orthorhombic MoGeSi (space group Cmcm, No. 63)
functional: r2SCAN meta-GGA
volume: 14.2 Å³ per atom

orthorhombic cesium silver palladium iodide (Cs2AgPdI5) (space group Amm2, No. 38)
functional: r²SCAN+rVV10
volume: 40.7 Å³ per atom